Ir (001) bonded to rutile-type GeO₂ (110) / r2SCAN+rVV10 (remark: this method failed a lab check: a work of adhesion's change between two substrates) / work of separation 1.69 J/m² / work of adhesion (at most twice the metal's surface energy) 1.69 J/m² / contact angle 122 degrees
ZrS₃ (001) (P2₁/m)/Ba₂ZrS₄ (001) (I4/mmm) interface / r2SCAN+rVV10 / work of separation 0.334 J/m² / shortest distance across 3.48 Å / interface dipole 0.345 eV
PbI₂ (0001) (P6₃mc)/KSmS₂ (101̄4) (R3̄m) interface / r2SCAN+rVV10 / work of separation 0.246 J/m² / shortest distance across 3.49 Å / interface dipole -0.0123 eV
Pnma SrNbO3(010) on R-3m PtTe(0001) / r2SCAN+rVV10 / work of separation 1.30 J/m² / shortest distance across 3.26 Å / contact potential -2.55 eV
Fm-3m Xe(100) on R-3m SrCN2(01-12) / r2SCAN+rVV10 / work of separation 0.158 J/m² / shortest distance across 3.57 Å / interface dipole -0.120 eV
Fm-3m ZrC(100) on P-421c Pd4S(001) / r2SCAN+rVV10 / work of separation 3.16 J/m² / shortest distance across 2.06 Å / contact potential -0.868 eV
BeO (101̄0) (P6₃mc)/Cs₂O (101̄4) (R3̄m) interface, coincidence cell 3 / r2SCAN+rVV10 / work of separation 1.11 J/m² / shortest distance across 1.59 Å / interface dipole 3.90 eV
ScSi (010) (Cmcm)/CaO (100) (Fm3̄m) interface / r2SCAN+rVV10 (remark: this method failed a lab check: work of separation) / work of separation 0.657 J/m²
Ir (111) (Fm3̄m)/ZrSi₂ (021) (Cmcm) interface / r2SCAN+rVV10 / work of separation 4.87 J/m² / shortest distance across 2.23 Å / contact potential 0.665 eV
KZnF₃ (100) (Pm3̄m)/Li₃TaO₄ (001) (C2/c) interface / r2SCAN+rVV10 / work of separation 1.94 J/m² / shortest distance across 1.94 Å / interface dipole -0.0995 eV
AlN (112̄0) (P6₃mc)/Si₂N₂O (110) (Cmc2₁) interface / r2SCAN+rVV10 / work of separation 3.59 J/m² / shortest distance across 1.73 Å / interface dipole -0.432 eV
CuBSe₂ (110) (I4̄2d)/La₂SiO₅ (101̄) (P2₁/c) interface / r2SCAN+rVV10 / work of separation 0.523 J/m² / shortest distance across 1.99 Å / interface dipole 0.410 eV
PtGe₂ (101) (Pnnm)/MgF₂ (110) (P4₂/mnm) interface / r2SCAN+rVV10 (remark: this method failed a lab check: work of separation) / work of separation 0.463 J/m²
NbIr₃ (100) (Pm3̄m)/KTaO₃ (100) (Pm3̄m) interface / r2SCAN+rVV10 (remark: this method failed a lab check: work of separation) / work of separation 0.954 J/m²
I41/amd YSi2(001) on C2/m Ni3Sn4(001) / r2SCAN+rVV10 / work of separation 2.09 J/m² / shortest distance across 2.31 Å / contact potential 0.173 eV
CdSe (110) (F4̄3m)/RuSb₂ (010) (Pnnm) interface / r2SCAN+rVV10 / work of separation 0.947 J/m² / shortest distance across 2.71 Å / interface dipole 0.136 eV
In (110) (I4/mmm)/PbO (100) (Pbcm) interface, coincidence cell 2 / r2SCAN+rVV10 (remark: this method failed a lab check: work of separation) / work of separation 0.404 J/m²
P4/nmm BiOCl(001) on P63/mmc WS2(0001) / r2SCAN+rVV10 / work of separation 0.268 J/m² / shortest distance across 3.42 Å / interface dipole -0.0847 eV
CaMoO₄ (001) (I4₁/a)/ZnP₂ (001) (P4₃2₁2) interface / r2SCAN+rVV10 / work of separation 0.616 J/m² / shortest distance across 2.11 Å / interface dipole -0.525 eV
MgCl₂ (0001) (P3̄m1)/Li₂Te (110) (Fm3̄m) interface, coincidence cell 3 / r2SCAN+rVV10 / work of separation 0.131 J/m² / shortest distance across 3.34 Å / interface dipole -0.227 eV
Fm-3m CaF2(110) on P21/c Ba2TiO4(10-1) / r2SCAN+rVV10 / work of separation 0.994 J/m² / shortest distance across 2.23 Å / interface dipole -0.292 eV
SrO (100) (Fm3̄m)/MgO (100) (Fm3̄m) interface / r2SCAN+rVV10 / work of separation 0.521 J/m² / shortest distance across 2.21 Å / interface dipole -0.793 eV
Fm-3m CaS(100) on P4/nmm LaSF(001) / r2SCAN+rVV10 / work of separation 1.17 J/m² / shortest distance across 2.69 Å / interface dipole -1.24 eV
Al₂O₃ (100) (C2/m)/SiGe (110) (F4̄3m) interface, coincidence cell 2 / r2SCAN+rVV10 / work of separation 0.266 J/m² / shortest distance across 3.11 Å / interface dipole -0.100 eV